* Ga2Al4P3As3 [P3m1]: mBEEF electron effective mass m* 0.32 mₑ
* Sn<sub>2</sub>CdS<sub>2</sub>Se [P3m1]: HSE12 electron effective mass m* 0.25 mₑ
* AlB4N5 [I-4m2]: vdW-DF-cx electron effective mass m* 0.50 mₑ
* Ba<sub>4</sub>AsBiO [I4mm]: TASK electron effective mass m* 0.31 mₑ